Q: What does transition-state theory on optB88-vdW//r2SCAN+rVV10 give for the reaction O-[C4H12NSi]* + RuCp2 → O-Ru(C5H5)* + [C4H12NSi]C5H5 (RuCp2 = bis(cyclopentadienyl)ruthenium) at a full inhibitor layer of bis(dimethylamino)dimethylsilane (bound by SiMe2(NMe2)2 + H* → SiC4H12N* + C2H7N; 2.1 per nm²) on non-crystalline SiO$_2$ with 4.1 surface OH groups per square nanometer (1.45 nm² cell, gas at 10 Pa) (remark: not checked against measurements; a higher saddle may lie on the way; from a constrained structure, not a true saddle; one patch of a glass that a learned potential made; the slab has a lower form; with estimated vibrations)?
A: The log₁₀ of the net reaction rate per surface site (s⁻¹) at 150 °C, side reactions ignored is -39.0, the log₁₀ of the net reaction rate per surface site (s⁻¹) at 250 °C, side reactions ignored is -31.7 and the log₁₀ of the net reaction rate per surface site (s⁻¹) at 350 °C, side reactions ignored is -26.7.

Q: What does transition-state theory on r2SCAN+rVV10 give for the reaction N-H* + Hf(OiPr)4 → N-Hf(OiPr)3* + iPrOH (Hf(OiPr)4 = tetraisopropoxohafnium) on β-Si$_3$N$_4$(0001) with surface group densities of 6.0 nm⁻² (OH) and 6.0 nm⁻² (NH) (1.50 nm² cell, gas at 10 Pa) (remark: this method missed its lab check on sticking probabilities; a lower path may exist; the slab has a lower form; with estimated vibrations)?
A: The log₁₀ of the net reaction rate per surface site (s⁻¹) at 150 °C, side reactions ignored is -1.2, the log₁₀ of the net reaction rate per surface site (s⁻¹) at 250 °C, side reactions ignored is -0.4, the log₁₀ of the net reaction rate per surface site (s⁻¹) at 350 °C, side reactions ignored is -1.1 and the log₁₀ of the net reaction rate per surface site (s⁻¹) at 450 °C, side reactions ignored is -1.6.

Task: estimate the transition-state theory on optB88-vdW//r2SCAN+rVV10 result for the reaction Mo(CO)6 → Mo(CO)5* + CO at a full inhibitor layer of hexafluoroacetylacetone (enol) (bound by Hhfac + OH* → C5HO2F6* + H2O; 2.7 per nm²) on non-crystalline Al$_2$O$_3$ with 7.2 surface OH groups per square nanometer (1.11 nm² cell, gas at 10 Pa) (remark: not checked against measurements; from a constrained structure, not a true saddle; one patch of a glass that a learned potential made; the final products' energy is unknown; the slab has a lower form; with estimated vibrations).
Answer: log₁₀ of the net reaction rate per surface site (s⁻¹) at 150 °C, side reactions ignored -77.0, log₁₀ of the net reaction rate per surface site (s⁻¹) at 250 °C, side reactions ignored -62.4 and log₁₀ of the net reaction rate per surface site (s⁻¹) at 350 °C, side reactions ignored -52.4

Task: estimate the transition-state theory on rev-vdW-DF2//r2SCAN+rVV10 result for the reaction Mo(CO)6 → Mo(CO)5* + CO* at a full inhibitor layer of butylphosphonic acid (bound by BuPO3H2 → PC4H10O3* + ½ H2; 5.4 per nm²), less one molecule per cell, on clean tungsten (110) surface (1.48 nm² cell, gas at 10 Pa) (remark: not checked against measurements; a higher saddle may lie on the way; from a constrained structure, not a true saddle; other bonds change too; the inhibitors move aside, over an unknown barrier; the reference layer relaxed to a lower form; with estimated vibrations).
Answer: log₁₀ of the net reaction rate per surface site (s⁻¹) at 150 °C, side reactions ignored -31.3, log₁₀ of the net reaction rate per surface site (s⁻¹) at 250 °C, side reactions ignored -25.9 and log₁₀ of the net reaction rate per surface site (s⁻¹) at 350 °C, side reactions ignored -22.1

Task: estimate the transition-state theory on optB88-vdW//r2SCAN+rVV10 result for the reaction MoO2Cl2 → MoO2Cl* + Cl* at a full inhibitor layer of trimethoxy(phenyl)silane (bound by SiPh(OMe)3 → SiC9H13O3* + ½ H2; 1.3 per nm²), less one molecule per cell, on clean molybdenum (110) surface (1.54 nm² cell, gas at 10 Pa) (remark: not checked against measurements; an upper limit; with estimated vibrations).
Answer: log₁₀ of the net reaction rate per surface site (s⁻¹) at 250 °C, side reactions ignored 4.2, log₁₀ of the net reaction rate per surface site (s⁻¹) at 400 °C, side reactions ignored 4.2 and log₁₀ of the net reaction rate per surface site (s⁻¹) at 550 °C, side reactions ignored 4.1

Q: What does transition-state theory on r2SCAN+rVV10 give for the reaction BuSH → SH* + C4H9* (BuSH = butanethiol) on 1 ML H(fcc)/Ru(0001) (1.01 nm² cell, gas at 10 Pa) (remark: this method missed its lab check on sticking probabilities; the product can fall back, so it assumes a further step that takes 1 s; with estimated vibrations)?
A: The log₁₀ of the net reaction rate per surface site (s⁻¹) at 150 °C, side reactions ignored is -13.9, the log₁₀ of the net reaction rate per surface site (s⁻¹) at 250 °C, side reactions ignored is -13.9, the log₁₀ of the net reaction rate per surface site (s⁻¹) at 350 °C, side reactions ignored is -13.8 and the log₁₀ of the net reaction rate per surface site (s⁻¹) at 450 °C, side reactions ignored is -13.8.

Task: estimate the transition-state theory on ωB97M-V//r2SCAN+rVV10 result for the reaction Si(nBu)(OH)3 → C4H11O3Si* + H* (by O-H scission; Si(nBu)(OH)3 = butyltrihydroxysilane) on non-crystalline HfO$_2$ with 6.7 surface OH groups per square nanometer (1.19 nm² cell, gas at 10 Pa) (remark: r2SCAN+rVV10 missed its lab check on sticking probabilities; one patch of a glass that a learned potential made; other bonds change too; the product can fall back, so it assumes a further step that takes 1 s; the product is barely a minimum).
Answer: log₁₀ of the net reaction rate per surface site (s⁻¹) at 150 °C, side reactions ignored -3.3, log₁₀ of the net reaction rate per surface site (s⁻¹) at 250 °C, side reactions ignored -2.7, log₁₀ of the net reaction rate per surface site (s⁻¹) at 350 °C, side reactions ignored -3.3 and log₁₀ of the net reaction rate per surface site (s⁻¹) at 450 °C, side reactions ignored -5.1

Task: estimate the transition-state theory on r2SCAN+rVV10 result for the reaction [CH3O]* + Mo(PhEt)2 → [CH3O]Mo(PhEt)* + PhEt (Mo(PhEt)2 = bis(ethylbenzene)molybdenum) at a full inhibitor layer of trimethoxy(propyl)silane (bound by Si(nPr)(OMe)3 → SiC5H13O2* + CH3O*; 1.7 per nm²) on clean (100)-oriented TiN surface (1.78 nm² cell, gas at 10 Pa) (remark: not checked against measurements; no saddle was found; the products lie above the transition state; with estimated vibrations).
Answer: log₁₀ of the net reaction rate per surface site (s⁻¹) at 150 °C, side reactions ignored -15.8, log₁₀ of the net reaction rate per surface site (s⁻¹) at 250 °C, side reactions ignored -13.0 and log₁₀ of the net reaction rate per surface site (s⁻¹) at 350 °C, side reactions ignored -11.1